Within r2SCAN, L12 LaPb3 in Pm-3m, no. 221 ((001)-plane biaxial strain: +1%) is found to have a density of electronic states g(E) within roughly 0.2 eV on either side of the Fermi level of 0.637 states/eV per atom, an E(ε) − E(0) of 0.784 meV atom⁻¹ and a mean in-plane normal stress in the tension-positive convention of 0.448 GPa.